First-principles data

a-InGaZnO4, O atom (of a hydroxyl; neighbours Ga at 1.87 Å (which has 4 O), In at 2.21 Å (6 O); H at 0.991 Å; 0.99 Å from the defect) at interstitial H (charge +1; as a hydroxyl; nearest metals Ga at 2.4 Å, Ga at 2.5 Å, In at 2.5 Å, In at 2.6 Å and Zn at 3.3 Å), 1 eV broadening, energy scale calibrated to ZnO's measured peak by r²SCAN with a full core hole (remark: not checked against measurements; a learned potential made the glass) -> O K-edge absorption cross section at the 1st of 2 peaks 1.17 Mb, O K-edge XAS intensity at the top of peak 2 of 2 (as a cross section) 1.26 Mb